According to RPBE//rev-vdW-DF2, CH on the N/Ti-terminated (100) surface of TiN (remark: the same calculation in rev-vdW-DF2 missed its lab check) has an E_form using CH4 gas and H2 gas as references of 2.87 eV.
At the RPBE//rev-vdW-DF2 level, Mo/N-terminated β-Mo2N(001) with adsorbed CN (remark: the same calculation in rev-vdW-DF2 missed its lab check) shows a ΔE_form with CH4, NH3 and H2 gases as the energy reference of 1.82 eV.
At the r2SCAN+rVV10//rev-vdW-DF2 level, SiH3SiH2SiH2 adsorbed on Ni-terminated δ-Ni2Si(100) (axes b < a < c) (remark: the same calculation in rev-vdW-DF2 missed its lab check; an adsorbate has partly split) shows an E_form using SiH4 gas and H2 gas as references of -4.16 eV.
At the RPBE//rev-vdW-DF2 level, SiN(CH3)2 on tetragonal MoSi2(112) with Si termination (remark: the same calculation in rev-vdW-DF2 missed its lab check; some starts fell apart, so it may be short-lived) shows a formation energy w.r.t. CH4(g) + NH3(g) + SiH4(g) + H2(g) of 2.20 eV.
At the optB88-vdW//rev-vdW-DF2 level, atomic H adsorbed on Si-terminated C54-TiSi2(111) (remark: the same calculation in rev-vdW-DF2 missed its lab check) shows a reaction energy of formation from gaseous H2 of -0.25 eV.
According to rev-vdW-DF2, Ru(10-15) with adsorbed CCHCHCHCHC (remark: this method missed its lab check) has an E_form using CH4 gas and H2 gas as references of 4.26 eV.
At the r²SCAN level, a Ga vacancy near the interface of Al2O3 on GaN(0001) (6.1 Å into the GaN from interface 1, the Ga face, (0001), of GaN against Al2O3, at a site bonded to 4 N, Fermi level at the VBM of GaN, against α-Ga) (remark: one site in one model; not checked against measurements) shows a formation energy (q = 0) of 7.50 eV, a formation energy (q = -1) of 8.46 eV and a formation energy (q = -2) of 9.79 eV.
According to r2SCAN+rVV10//rev-vdW-DF2, atomic O coadsorbed with 4.0 preadsorbed CHC per nm² on Rh(111) (1.01 nm² cell) (remark: the same calculation in rev-vdW-DF2 missed its lab check on clean surfaces; the surface itself rearranges; the slab's lower magnetic state isn't used) has an E_form using H2O gas and H2 gas as references of 0.50 eV and a change in E_ads with respect to the pristine surface (positive = less strongly bound) of 0.34 eV.
At the r2SCAN+rVV10//rev-vdW-DF2 level, Ni(cyclo[CCHCHCHCH]) adsorbed on Al/Ni-terminated NiAl(110) precovered with 3.2 I per nm² (0.94 nm² cell) (remark: the same calculation in rev-vdW-DF2 missed its lab check on clean surfaces) shows a formation energy (reference species: Ni(s), CH4(g), H2(g)) of 6.82 eV.
At the rev-vdW-DF2 level, PO on the Al/Sc-terminated (111) surface of Al3Sc (remark: this method missed its lab check) shows a ΔE_form with H2O, PH3 and H2 gases as the energy reference of -1.44 eV.
At the HSE06 level, H interstitial near the amorphous SiO2/amorphous InGaZnO4 interface (0.6 Å into the amorphous InGaZnO4 from interface 2, bonded to 1 O at charge +1, bonded to 1 O at charge -1, Fermi level at the VBM of amorphous InGaZnO4, against H2 molecules) (remark: one site in one model; probably a metastable form; not checked against measurements) shows a formation energy (q = 0) of 2.37 eV.
According to rev-vdW-DF2, SiIN(C(CH3)(NCH(CH3)2))(CH(CH3)2)(ads) on Si-term. NiSi2(111) (remark: this method missed its lab check) has a ΔE_form against gas-phase CH4, NH3, SiH4, HI and H2 of 4.37 eV.